Calculated properties

- a free-standing (0001) film of 4 cation layers cut from hexagonal (P-3m1) La2O3, indexed on a 3.9 × 3.9 × 6.1 Å cell, 2×2 cell, with 1 NH3 taken up on each face per 53 Å² cell: r2SCAN+rVV10 (remark: not checked against measurements) distance between cation planes 1 and 2, counting inward from the surface (average of top and bottom faces) 2.990 Å, distance between cation planes 2 and 3, counting inward from the surface (average of top and bottom faces) 3.098 Å
- gallium zinc oxide (amorphous, 1 Ga per 2 Zn), O atom (bonded to 1 Ga and 3 Zn; 3.28 Å from the defect) at an O vacancy (charge +2; the missing O was bonded to 4 Zn; nearest metals Zn at 2.2 Å, Zn at 2.6 Å, Zn at 2.8 Å, Ga at 3.1 Å and Zn at 3.3 Å): DFT (r2SCAN) (remark: not checked against measurements; a learned potential made the glass; includes a lasting rearrangement of the glass; without the cell's charged background, about 0.2 eV higher per unit of positive charge; with the core hole its sign may differ) ΔE_B(O 1s, initial state) with respect to the pristine-film O average 0.08 eV, initial-state chemical shift of the O 1s XPS binding energy from the same atom's defect-free value -0.47 eV